[r²SCAN+rVV10 with HSE06 band edges] La3CuSnSe7 (P63), Zr on La's site: full width at half maximum of the emission band at 300 K for hole capture at charge 0 = 0.28 eV
[DFT (r2SCAN)] TaPd2 (Immm), Pd and Ta on each other's sites, charge: 0: ΔE for site exchange of a nearby atom pair = 1.34 eV